First-principles data

Q: What does DFT-r2SCAN give for a monoclinic Sr3Mg4ON4(10-2) slab (P2/m)?
A: The surface energy is 0.8 J/m2.